{"formula": "Co(CH2CHCH) on Si-terminated CoSi2(111)", "xc": "rev-vdW-DF2", "nearest-neighbour Co_ads–Si_surf distance [angstrom]": 2.29, "nearest-neighbour distance from adsorbate Co to surface Co [angstrom]": 2.57, "nearest-neighbour C_ads–Si_surf distance [angstrom]": 1.87, "longest cobalt-carbon bond length in the adsorbate [angstrom]": 2.14, "longest carbon-hydrogen bond length in the adsorbate [angstrom]": 1.10, "C-C bond length of the adsorbed species [angstrom]": 1.42}
{"formula": "NiAs-type RhBi", "sg": "P63/mmc", "case": "r2SCAN structure", "xc": "PBEsol", "remark": "the lattice has imaginary phonons at 295 K in one or more functionals", "specific Sharvin conductance, (0001) plane [×10¹⁵ S/m²]": 0.781, "specific Sharvin conductance, (10-10) plane [×10¹⁵ S/m²]": 0.875, "specific Sharvin conductance, (11-20) plane [×10¹⁵ S/m²]": 0.866, "specific Sharvin conductance, (10-11) plane [×10¹⁵ S/m²]": 0.826}
{"formula": "amorphous SiO2 surface with an OH density of 4.1 nm⁻²", "case": "reaction O-[C5H13O2Si]* + MoCl5 → O-MoCl4* + [C5H13O2Si]Cl at a full inhibitor layer of trimethoxy(propyl)silane (bound by Si(nPr)(OMe)3 + H* → SiC5H13O2* + CH4O; 2.8 per nm²), 1.45 nm² supercell, gas pressure 10 Pa", "xc": "transition-state theory on HSE06-D3(BJ)//r²SCAN+rVV10", "remark": "not checked against measurements; an unconfirmed saddle; one patch of a glass that a learned potential made; the slab has a lower form; with estimated vibrations", "Arrhenius Ea of the reaction from the adsorbed state at 400 °C [eV]": 2.51, "lg(k/s⁻¹) for the reaction starting from the adsorbed state, 400 °C": -6.6, "log10 of the reactive uptake coefficient at 400 °C": -19.6}
{"formula": "Mo(O) Σ3 (111)/[1-10] symmetric tilt grain boundary, bcc Mo host with O at the boundary", "case": "areal solute density 1/0.69 nm⁻²", "xc": "PBEsol", "remark": "only its sign in r2SCAN was checked against measurements", "ΔW_sep per solute atom (Rice-Wang), solute at the most stable site of either fracture surface, negative for embrittlement [eV]": -0.95}
{"formula": "free-standing wurtzite (P6_3mc) AlN(10-10) slab with 6 cation layers", "case": "clean slab with optimized in-plane lattice vectors, areas as cleaved", "xc": "r²SCAN+rVV10", "remark": "not checked against measurements", "specific surface energy (mean of both faces) [J/m^2]": 2.63, "formation energy E_f with respect to bulk wurtzite (P63mc) [meV per cation]": 421.7, "absolute vacuum-level difference between the two surfaces [eV]": 0.00}
{"formula": "fourth intermediate in the aqueous cleavage of the Si-N bond of Si(NH2)F2-NHSiH3 (a cluster model of silicon nitride) by H3PO4", "case": "3 further explicit waters, etchant at 1 mol/L, associative path; at this point: adduct", "xc": "ωB97M-V/SMD//B3LYP-D4", "Si–N(leaving group) Wiberg bond index": 0.45, "central Si atomic charge (IAO) [e]": 1.88, "IAO charge q(N) of the leaving atom [e]": -0.92}
{"formula": "third intermediate in the aqueous cleavage of the Ge-O bond of Ge(OH)3-OGeH3 (a cluster model of GeO2) by water", "case": "3 further explicit waters, in pure water, associative path; at this point: adduct", "xc": "B3LYP-D4/C-PCM", "Ge–O(leaving group) distance [angstrom]": 2.000}
{"formula": "Y-doped zinc-blende Ga0.75Sc0.25N (2.08% of cations replaced)", "case": "σ = 0, single SQS configuration, Ga35Sc12YN48", "xc": "r²SCAN+rVV10", "remark": "not checked against measurements", "a-axis length [angstrom]": 4.599}